Compound; Space group; System; Method; Remark; Result
TiGeSi; No. 15; neutral Ti-site vacancy, pure-element reservoirs, 36-atom supercell; PET-OMAD-S (machine-learned potential); -; ΔEf 3.54 eV
tin monocarbide; No. 156; N-on-C substitution (site 1 of 5), x_N = 20%; GGA-PBE; doubtful; "total spin moment per cell 0.134 μB; highest spin moment of any atom 0.034 μB"